{"formula": "reaction of gaseous W(C₆H₆)₂ with 2 SiH₄(g) to give solid WSi₂, 6 C₂H₂(g) and 4 H₂(g)", "xc": "RPBE//rev-vdW-DF2", "remark": "this method missed its lab check, putting depositions too far uphill", "electronic reaction energy [eV]": 9.39, "reaction free energy with each gas at 1 bar (200 °C) [eV]": 3.62, "reaction free energy with each gas at 1 bar (300 °C) [eV]": 2.54, "reaction free energy with each gas at 1 bar (400 °C) [eV]": 1.46}
{"formula": "Ga-Zn-O in the amorphous phase (Ga:Zn at. ratio 2:1)", "case": "O atom (bonded to 2 Ga and 1 Zn at 1.81 to 1.93 Å), defect-free, melt-quenched sample 2", "xc": "r²SCAN with semicore states", "remark": "such values missed their lab check; a learned potential made the glass", "quadrupole coupling C_Q of ¹⁷O [MHz]": 5.88}
{"formula": "freestanding monolayer β-antimonene with one adsorbed O atom", "xc": "DFT-HSE06", "remark": "such sites, shapes and spins missed their lab check", "net spin moment (charge 0) [μB]": 0.0, "distance from the O atom to its nearest neighbour, Sb (charge 0) [Å]": 1.98, "height of the O atom above the sheet's outer atomic plane (charge 0) [Å]": 0.61, "Bader charge of the O atom (charge 0) [e]": -1.25}
{"formula": "gas-phase dissociation SiMe3(O2CH)⁻ → SiMe3⁻ + O2CH", "xc": "ωB97M-V//ωB97X-D3(BJ)", "remark": "not checked against measurements; the ion is at best metastable", "dissociation energy at 0 K [eV]": 3.68}
{"formula": "alpha-Al2O3", "sg": "R-3c", "case": "Cl on O's site, charge +1, atom: Al with 5 O at 1.77 to 2.05 Å and 1 Cl at 2.26 Å, 2.3 Å from the defect", "xc": "r²SCAN ΔSCF", "remark": "such values missed their lab check, which had only other elements", "core-level Al 2p binding-energy shift (relative to the perfect crystal) [eV]": 0.66, "initial-state part of the Al 2p shift (relative to the perfect crystal) [eV]": 0.73, "final-state (screening) part of the Al 2p shift (relative to the perfect crystal) [eV]": -0.07}
{"formula": "amorphous 1:1:2 indium-gallium-zinc oxide", "case": "Zn atom (neighbours O at 2.05, 2.06, 2.07, 2.10 and 2.31 Å; nearest metal Zn at 2.82 Å), defect-free, melt-quenched sample 5", "xc": "r²SCAN ΔSCF", "remark": "not checked against measurements; a learned potential made the glass", "core-level Zn 2p binding-energy shift (relative to its element's mean in the defect-free film) [eV]": 0.40}
{"formula": "bare MgO(100)", "case": "Cl atom (bonded to Si, and to Mg of the surface; Cl-Si 2.27 Å, Cl-surface Mg 2.55 Å; one of 2 alike) of intact adsorbed Si2Cl6, coverage 0.71 per nm²", "xc": "r²SCAN on r²SCAN+rVV10 geometries", "remark": "a bond of the surface opens", "Bader charge of Cl (ground state) [e]": -0.77, "Bader charge of Cl (with the core hole, counting its charge) [e]": -0.04, "adsorbate's gain of Bader electrons with the core hole (which overstates the charge transfer)": 0.12}
{"formula": "InGaZnO₄ quenched into the amorphous state at 270 K ps⁻¹", "case": "Zn atom (neighbours O at 1.79, 1.84 and 2.07 Å; nearest metal In at 2.94 Å; 2.11 Å from the defect) at an O vacancy (charge +2; the missing O was bonded to 1 In, 1 Ga and 1 Zn; nearest metals Zn at 2.1 Å, In at 2.5 Å, Ga at 3.0 Å, Ga at 3.1 Å and Ga at 3.5 Å)", "xc": "LAK on r²SCAN geometries", "remark": "such values missed their lab check; a learned potential made the glass; the sign means little, as η is near 1", "quadrupole coupling C_Q of ⁶⁷Zn [MHz]": -50.3, "field-gradient asymmetry η": 0.97}